Calculated properties

rev-vdW-DF2 predicts that ZrSnPtS4Se2 [Cm] has a cell volume per atom of 23.3 A^3/atom.

PBEsol+D3 gives K5H4Br [Immm] a cell volume per atom of 25.1 A^3/atom.

r²SCAN predicts that MgCaScIn [F-43m] has a cell volume per atom of 25.3 A^3/atom.

r²SCAN predicts that ZrIrSb [F-43m] (-3.6% biaxial strain in the (001) plane) has a cell volume per atom of 20.3 A^3/atom.